Simulation summary

Compound  System  Theory  Result
gaseous SiH3(NHMe)⁺  doublet, cation of: (methylamino)silane  ωB97X-D3(BJ)  shortest Si–H bond length (central atom to ligand) 1.469 Å; longest Si(center)–H(ligand) distance 1.476 Å; Si–N distance 1.844 Å; minimum H-Si-H angle 115 degrees; θ_max(H–Si–H) 117 degrees; narrowest H–Si–N angle 102 degrees
gaseous SiH3(NSi2H6)⁺  doublet, cation of: trisilylamine (TSA)  ωB97X-D3(BJ)  shortest Si–H bond length (central atom to ligand) 1.474 Å; longest Si(center)–H(ligand) distance 1.479 Å; silicon–nitrogen distance (centre to ligand) 1.812 Å; smallest H-Si-H angle (at the central atom) 113 degrees; largest H-Si-H angle (at the central atom) 115 degrees; smallest H-Si-N angle (at the central atom) 103 degrees